Calculated properties

Compound  Case  Functional  Remark  Result
amorphous In-Ga-Zn-O (In:Ga:Zn = 1:3:2)  O atom (bonded to 4 Zn at 1.93 to 2.05 Å), quenched, defect-free, sample ID 2  r²SCAN with semicore states  such values missed their lab check; a learned potential made the glass  ¹⁷O QCC (C_Q) -1.98 MHz
amorphous In-Ga-Zn-O (In:Ga:Zn = 5:1:3)  O atom (bonded to 4 In at 2.09 to 2.24 Å), quenched, defect-free, sample ID 2  r²SCAN  such values missed their lab check; a learned potential made the glass  ¹⁷O QCC (C_Q) 1.98 MHz; quadrupole asymmetry parameter η 0.62
a-In-Ga-O (cation ratio In:Ga = 3:1)  O atom (bonded to 3 In and 1 Ga at 2.06 to 2.22 Å), quenched, defect-free, sample ID 2  LAK on r²SCAN geometries  such values missed their lab check; a learned potential made the glass  ¹⁷O QCC (C_Q) -2.57 MHz
non-crystalline InGaZnO<sub>4</sub> formed by cooling at 3 kelvin per picosecond  O atom (bonded to 1 In and 2 Ga; 3.63 Å from the defect) at an O vacancy holding one H (charge -1; as H on metal; the missing O was bonded to 2 Ga and 1 Zn; nearest metals Zn at 1.4 Å, Ga at 1.4 Å, Ga at 2.0 Å, Zn at 3.4 Å and Zn at 3.7 Å)  HSE06 on r²SCAN geometries  such values missed their lab check; a learned potential made the glass; it may ionize in a larger cell; metals trap two of the electrons, and in HSE06 such forms are almost never as stable as charge +1  ¹⁷O QCC (C_Q) 5.44 MHz
amorphous In-Ga-Zn-O (In:Ga:Zn = 2:2:1)  O atom (bonded to 2 In and 2 Ga; 3.77 Å from the defect) at interstitial H (charge -1; as a hydroxyl; nearest metals Ga at 2.4 Å, Zn at 2.6 Å, Zn at 2.6 Å, In at 2.8 Å and Ga at 2.9 Å)  LAK on r²SCAN geometries  such values missed their lab check; a learned potential made the glass; it may ionize in a larger cell; metals trap two of the electrons, and in HSE06 such forms are almost never as stable as charge +1  ¹⁷O QCC (C_Q) -1.51 MHz
amorphous In-Ga-Zn oxide (In:Ga:Zn = 4:2:3)  O atom (bonded to 3 In and 1 Zn; 3.54 Å from the defect) at interstitial H (charge -1; as a hydroxyl; nearest metals Zn at 2.4 Å, Zn at 2.4 Å, Ga at 2.5 Å, Zn at 2.6 Å and Ga at 2.8 Å)  LAK on r²SCAN geometries  such values missed their lab check; a learned potential made the glass; it may ionize in a larger cell; metals trap two of the electrons, and in HSE06 such forms are almost never as stable as charge +1  ¹⁷O QCC (C_Q) -1.08 MHz
amorphous In-Ga-Zn oxide (In:Ga:Zn = 3:1:1)  O atom (bonded to 3 In and 1 Ga; 3.86 Å from the defect) at an O vacancy holding two H (charge +2; as one H on metal and a hydroxyl; the missing O was bonded to 3 In; nearest metals In at 1.8 Å, In at 2.5 Å, In at 2.7 Å, Zn at 3.3 Å and In at 3.5 Å)  r²SCAN  such values missed their lab check; a learned potential made the glass  ¹⁷O QCC (C_Q) 2.21 MHz; quadrupole asymmetry parameter η 0.51
amorphous In-Ga-Zn oxide (In:Ga:Zn = 10:1:1)  O atom (of a hydroxyl; neighbours In at 2.18 Å (which has 5 O), In at 2.19 Å (5 O); H at 0.982 Å; 0.98 Å from the defect) at interstitial H (charge +1; as a hydroxyl; nearest metals In at 2.6 Å, In at 2.6 Å, In at 3.0 Å, In at 3.1 Å and In at 3.2 Å)  LAK on r²SCAN geometries  such values missed their lab check; a learned potential made the glass; includes a lasting rearrangement of the glass; the sign means little, as η is near 1  ¹⁷O QCC (C_Q) 5.55 MHz; quadrupole asymmetry parameter η 0.95
amorphous In-Ga-Zn-O (In:Ga:Zn = 1:3:6)  O atom (bonded to 1 In and 3 Zn; 3.42 Å from the defect) at an O vacancy (charge +2; the missing O was bonded to 1 Ga and 3 Zn; nearest metals Ga at 2.1 Å, Zn at 2.4 Å, Zn at 2.4 Å, Zn at 2.6 Å and Zn at 2.9 Å)  HSE06 on r²SCAN geometries  such values missed their lab check; a learned potential made the glass; includes a lasting rearrangement of the glass  ¹⁷O QCC (C_Q) -1.02 MHz
amorphous In-Ga-Zn-O (In:Ga:Zn = 2:1:2)  O atom (bonded to 1 In, 1 Ga and 1 Zn; 3.77 Å from the defect) at interstitial H (charge +1; as a hydroxyl; nearest metals Zn at 2.4 Å, In at 2.5 Å, Ga at 2.5 Å, Ga at 2.5 Å and Zn at 2.6 Å)  r²SCAN  such values missed their lab check; a learned potential made the glass  ¹⁷O QCC (C_Q) 4.59 MHz; quadrupole asymmetry parameter η 0.11
amorphous In-Ga-Zn-O (In:Ga:Zn = 2:1:1)  O atom (bonded to 1 In and 2 Ga; 3.41 Å from the defect) at an O vacancy holding two H (charge 0; as two H on metals; the missing O was bonded to 2 Ga and 1 Zn; nearest metals Ga at 1.9 Å, Zn at 1.9 Å, Ga at 2.2 Å, Ga at 2.8 Å and In at 3.6 Å)  LAK on r²SCAN geometries  such values missed their lab check; a learned potential made the glass; includes a lasting rearrangement of the glass  ¹⁷O QCC (C_Q) 4.94 MHz
a-In-Zn-O (cation ratio In:Zn = 1:1)  O atom (bonded to 1 In and 3 Zn at 2.00 to 2.06 Å), quenched, defect-free, sample ID 3  HSE06 on r²SCAN geometries  such values missed their lab check; a learned potential made the glass  ¹⁷O QCC (C_Q) -2.67 MHz